Computed values

formula & space group & method & remark & electron effective mass m* [m_e] \\
\hline
LaScAg2F8 & No. 139 & BLYP & - & 0.59 \\
ZnAlSbS & No. 160 & mBEEF & - & 0.19 \\
Ba3As2P4N8O6 & No. 2 & MGGAC & - & 0.68 \\
Zn2SiO4 & Cmmm & r²SCAN & - & 0.28 \\
FrCs3At4 & Im-3m & SCAN+rVV10 & - & 0.23 \\
ordered CuBS0.5Te0.5Se & No. 5 & LDA & - & 0.35 \\
Ag2NaInI4 & No. 10 & MVS & doubtful & 0.35 \\
Cd2In2O5 & No. 160 & SCAN+rVV10 & - & 0.13 \\
MgSc2HfO6 & No. 146 & MGGAC & doubtful & 2.09 \\
NaK2F3 & No. 139 & TM & - & 0.55 \\
yttrium monoaluminate (YAlO3) & No. 148 & PBEsol & doubtful & 0.64 \\
CsKAuSb & No. 11 & PBEsol & - & 0.36 \\